Formula; Space group; Functional; Average Bader charge of Ca [e]; Average Bader charge of Mn [e]; Average Bader charge of Si [e]; Average Bader charge of O [e]
CaMn₂Si₄O₁₂; P1; r²SCAN+U; 1.63; 1.92; 3.33; -1.57